Simulation summary

ordered KInSi0.5Ge1.5O6 (space group P1, #1) was studied in r2SCAN+D3(BJ) (remark: doubtful: it includes the strain energy of another functional's geometry), where its energy of mixing from KInGe2O6 and KInSi2O6 in the C2/c structure equals 2.614 meV/atom.